{"compound": "LaY", "space_group": "P6_3/mmc, #194", "system": "at 4 GPa", "method": "PET-MAD-S 1.6 (machine-learned potential)", "enthalpy difference with respect to the P-6m2 structure [meV/atom]": 29.17}
{"compound": "CoPt", "space_group": "R-3m, #166", "system": "at 4 GPa", "method": "EAM (force field)", "enthalpy difference with respect to the P-6m2 structure [meV/atom]": -9.89}